crystal  system  method  remark  result
surface reaction cyclo[C(CHC)CCCHCH](ads) → cyclo[CCCCHCH](ads) + CHC(ads) on Ru(10-15)  -  harmonic transition-state theory on rev-vdW-DF2  this method missed its lab check on barriers  log10 of the forward rate constant in s⁻¹ at 200 °C 1.8; log10 of the forward rate constant in s⁻¹ at 300 °C 3.8; log10 of the forward rate constant in s⁻¹ at 400 °C 5.2; log10 of the site-normalized backward rate constant in s⁻¹ at unit coverages, 300 °C 3.4
reaction CuCl* + H* → Cu* + HCl* on Al-terminated θ-CuAl2(001)  -  harmonic transition-state theory on optB88-vdW//rev-vdW-DF2  the same calculation in rev-vdW-DF2 missed its lab check on barriers; a lower minimum lies just before the saddle  log10 of the forward rate constant in s⁻¹ at 200 °C, per site at unit coverages -4.6; log10 of the forward rate constant in s⁻¹ at 300 °C, per site at unit coverages -1.4; log10 of the forward rate constant in s⁻¹ at 400 °C, per site at unit coverages 0.8
the reaction Sc(C2H5)Cp2* → Sc(C2H4)Cp2* + H* on Al/Sc-terminated Al3Sc(111)  -  harmonic transition-state theory on rev-vdW-DF2  this method missed its lab check on barriers  log10 of the forward rate constant in s⁻¹ at 200 °C 5.6; log10 of the forward rate constant in s⁻¹ at 300 °C 7.1; log10 of the forward rate constant in s⁻¹ at 400 °C 8.1; log10 of the site-normalized backward rate constant in s⁻¹ at unit coverages, 300 °C 4.9
cyclo[CCCH(O)CCHCH](ads) → CCHCHCCCHO(ads) on Mo(111)  -  harmonic transition-state theory on rev-vdW-DF2  this method missed its lab check on barriers  log10 of the forward rate constant in s⁻¹ at 200 °C 11.4; log10 of the forward rate constant in s⁻¹ at 300 °C 11.7; log10 of the forward rate constant in s⁻¹ at 400 °C 11.9; log10 of the reverse rate constant in s⁻¹ at 300 °C -0.5
CHCHC(a) → CHC(a) + CH(a) at the Si-terminated NiSi2(111) surface  -  harmonic transition-state theory on optB88-vdW//rev-vdW-DF2  the same calculation in rev-vdW-DF2 missed its lab check on barriers; a much lower path may exist  log10 of the forward rate constant in s⁻¹ at 200 °C -13.9; log10 of the forward rate constant in s⁻¹ at 300 °C -9.2; log10 of the forward rate constant in s⁻¹ at 400 °C -5.9; log10 of the site-normalized backward rate constant in s⁻¹ at unit coverages, 300 °C 3.1
cleavage of adsorbed SiHBr into adsorbed SiH and one Br adatom on the Si-terminated (021) face of TiSi2 in the C49 structure (lattice constants ordered a < c < b)  -  harmonic transition-state theory on RPBE//rev-vdW-DF2  -  log10 of the forward rate constant in s⁻¹ at 200 °C 10.8; log10 of the forward rate constant in s⁻¹ at 300 °C 11.1; log10 of the forward rate constant in s⁻¹ at 400 °C 11.4; log10 of the site-normalized backward rate constant in s⁻¹ at unit coverages, 300 °C 6.7
CHCCH* fragmentation step giving CHC* + CH* on a NiSi(111) slab with an Ni/Si mixed termination  -  harmonic transition-state theory on optB88-vdW//rev-vdW-DF2  the same calculation in rev-vdW-DF2 missed its lab check on barriers; the barrier may be too low, as DFT didn't follow the whole path  log10 of the forward rate constant in s⁻¹ at 200 °C -6.3; log10 of the forward rate constant in s⁻¹ at 300 °C -2.9; log10 of the forward rate constant in s⁻¹ at 400 °C -0.5; log10 of the site-normalized backward rate constant in s⁻¹ at unit coverages, 300 °C 2.4
reaction Rh(CH2CHCHCH2)(Cp)* + O* → Rh(CH2CHCHCH)(Cp)* + OH* on Rh(111)  -  harmonic transition-state theory on optB88-vdW//rev-vdW-DF2  the same calculation in rev-vdW-DF2 missed its lab check on barriers  log10 of the forward rate constant in s⁻¹ at 200 °C, per site at unit coverages -2.1; log10 of the forward rate constant in s⁻¹ at 300 °C, per site at unit coverages 0.5; log10 of the forward rate constant in s⁻¹ at 400 °C, per site at unit coverages 2.3; log10 of the site-normalized backward rate constant in s⁻¹ at unit coverages, 300 °C -2.8
elementary step MoI2* → MoI* + I* on Si-terminated MoSi2(10-11) (hexagonal phase)  -  harmonic transition-state theory on r²SCAN+rVV10//rev-vdW-DF2  the same calculation in rev-vdW-DF2 missed its lab check on barriers; the surface itself rearranges  log10 of the forward rate constant in s⁻¹ at 200 °C 9.3; log10 of the forward rate constant in s⁻¹ at 300 °C 9.8; log10 of the forward rate constant in s⁻¹ at 400 °C 10.2; log10 of the site-normalized backward rate constant in s⁻¹ at unit coverages, 300 °C 7.4
the reaction CHCHCHCCH* → CHCHCCH* + CH* on Si-terminated IrSi(011) (axes b < a < c)  -  harmonic transition-state theory on rev-vdW-DF2  this method missed its lab check on barriers  log10 of the forward rate constant in s⁻¹ at 200 °C -1.8; log10 of the forward rate constant in s⁻¹ at 300 °C 0.8; log10 of the forward rate constant in s⁻¹ at 400 °C 2.7; log10 of the site-normalized backward rate constant in s⁻¹ at unit coverages, 300 °C 6.1
reaction Co(tmeda)Cl2* → CoCl2* + tmeda* on Si-terminated CoSi2(111)  tmeda: tetramethylethylenediamine  harmonic transition-state theory on RPBE//rev-vdW-DF2  the barrier may be far too high, as the path may not begin at the reactant's lowest pose; only an estimate, as no saddle converged  log10 of the forward rate constant in s⁻¹ at 200 °C 3.0; log10 of the forward rate constant in s⁻¹ at 300 °C 4.4; log10 of the forward rate constant in s⁻¹ at 400 °C 5.4; log10 of the site-normalized backward rate constant in s⁻¹ at unit coverages, 300 °C 1.7; log₁₀ of the surface reaction probability per collision from the gas phase at 300 °C -10.9
transfer of CH3 from adsorbed Al(CH3) to the Al/Rh-terminated RhAl(110) surface, leaving Al*  -  harmonic transition-state theory on RPBE//rev-vdW-DF2  -  log10 of the forward rate constant in s⁻¹ at 200 °C -6.5; log10 of the forward rate constant in s⁻¹ at 300 °C -3.2; log10 of the forward rate constant in s⁻¹ at 400 °C -0.9; log10 of the site-normalized backward rate constant in s⁻¹ at unit coverages, 300 °C 9.2